Computed values

crystal, symmetry, case, functional, remark, result, experimental value
Ba3AlO5, I4/mcm, (112) surface, r²SCAN+rVV10, -, WF 3.05 eV, -
YGd3O6, #148, -, r²SCAN+rVV10, -, elongation of the equilibrium crystal habit 1; Wulff shape flatness 1.01; relative area of the most exposed facet family in the Wulff construction 23 %; weighted surface energy of the Wulff shape 1.46 J/m^2; formation energy at a particle size of 5 nm -3.616 eV/atom; equilibrium morphology sphericity 0.943, -
RaSi4O9, P321, (10-10) surface, r2SCAN, -, surface energy 1.36 J/m^2, -
CuSr2F6, #64, -, r²SCAN+rVV10, -, bulk modulus B_0 76 GPa, -
lanarkite-type lead oxymolybdate, -, -, r2SCAN, -, elongation of the equilibrium crystal habit 1.24; Wulff shape flatness 1.313; relative area of the most exposed facet family in the Wulff construction 54 %; weighted surface energy of the Wulff shape 0.30 J/m^2; formation energy at a particle size of 5 nm -1.752 eV/atom; equilibrium morphology sphericity 0.88, -
Er2FeIr3, P63/mmc, (10-12) surface, r2SCAN, -, surface energy 1.93 J/m^2, -
Co2FeMn, #123, face: (0 0 1), r2SCAN, 33% if the elements aren't told apart, relative area of the most exposed facet family in the Wulff construction 22 %, -
Ni2CeAs2, #129, -, r2SCAN, -, net magnetic moment μ 0.00 Bohr magnetons per atom, -
Ga2GeTe, #122, -, HSE06, -, "wavenumber of the strongest Raman band above 50 cm⁻¹ at the HSE06 level 174 cm^-1; Raman scattering efficiency of the strongest peak above 50 cm⁻¹ (HSE06) 3949.3 10⁻⁹ per cm and steradian; total Raman dS/dΩ (HSE06, non-LO modes with ω > 50 cm⁻¹) 12840.4 10⁻⁹ per cm and steradian; fraction of the total integrated Raman intensity in the strongest peak (HSE06) 31 %; highest zone-centre vibrational wavenumber from HSE06, excluding the LO shift 294 cm^-1", -
CuBaS3, #4, -, r²SCANh, -, net magnetic moment μ 0.00 Bohr magnetons per atom, -
ScNbSi, Pnma, -, r2SCAN, -, ΔE_f -0.64 eV/atom, -
Hf2Zr2O, P4/mmm, interstitial N, LDA, -, N binding energy (one added atom) 4.02 eV; lattice volume expansion due to a single nitrogen interstitial 2.1 Å3; ΔM_tot of the cell on adding one N atom 0.00 μB, -
VMg2BiO6, #63, face: (0 1 0), "r²SCAN, with faces that a learned potential relaxed and DFT didn't", -, "nanoparticle formation energy ΔE_f at a size of 5 nm, using slab models relaxed only with a machine-learned interatomic potential -2.382 eV/atom", -
Cu2MgSiTe4, I-42m, "neutral Cu vacancy, Cu-rich", r²SCAN+rVV10, -, E_form 0.17 eV, -
Cd3CaO4, #65, -, HSE06, -, calculated minimum vertical gap between the valence and conduction bands 1.59 eV; ρ_calc 6.95 g/cm³; energy relative to competing phases 3 meV per atom, -
Sn3Ag5Ba2, #72, -, r²SCAN+rVV10, -, mean atomic volume 25.8 Å^3/atom, -
Al3Ca3N5, #2, -, "a calculation of effective masses (r²SCAN on HSE06's structure, without spin-orbit coupling)", -, splitting between the spin-up and spin-down conduction band minima 0.00 eV; interband spacing to the next-higher band at the electron band edge 0.94 eV; minimum splitting between the top two valence bands near the VBM 0.16 eV; effective hole mass m_h* along the direction of smallest mass 1.28 m_e; m_h* along the heaviest direction 7.31 m_e; abs(E_v↑ − E_v↓) 0.00 eV, -
Bi3ScO6, Ia-3, -, r2SCAN, -, net magnetic moment μ 0.00 Bohr magnetons per atom, -
AlTaHfC, #187, -, LDA, -, ΔE_f -0.68 eV/atom, -
Ag2Zn2TeO6, C2/m, -, r2SCAN, -, shear modulus 25 GPa; elastic modulus 67 GPa, -
SnTe, Pnma, -, r²SCAN+rVV10, -, bulk modulus B_0 25 GPa, "SnTe (NaCl type, Fm-3m): bulk modulus 42 GPa (mean cation polyhedral modulus, equals crystal's by symmetry)"
Ga2Fe6B, #225, -, r2SCAN, -, net magnetic moment μ 1.62 Bohr magnetons per atom, -
NaTaS2, P63/mmc, (0001) surface, r2SCAN, -, surface energy 0.75 J/m^2, -
V2Ru3Be, P-3m1, (01-14) surface, r2SCAN, -, surface energy 3.27 J/m^2, -